DFT results

hexagonal IrIn6Sb2 [P-62m] by r²SCAN+rVV10 → number of electrons in occupied 5d states per Ir atom 8.2, centre of gravity of the occupied Ir 5d states with respect to the Fermi energy -2.75 eV, number of electrons in occupied 5s states per In atom 1.3, centre of gravity of the occupied In 5s states with respect to the Fermi energy -5.00 eV, number of electrons in occupied 5p states per In atom 1.7, number of electrons in occupied 5s states per Sb atom 1.6
orthorhombic La7Co2Ag2 [Imm2] by DFT (r2SCAN) → number of electrons in occupied 4d states per Ag atom 9.7, centre of gravity of the occupied Ag 4d states with respect to the Fermi energy -5.13 eV